Zn2SSe (space group P3m1), -3.6% biaxial strain in the (0001) plane, other dimensions held by HSE06@PBE → calculated bandgap energy 2.80 eV
Na2Sr6BiSbO12 (space group R-3) by HSE06 → calculated bandgap energy 3.46 eV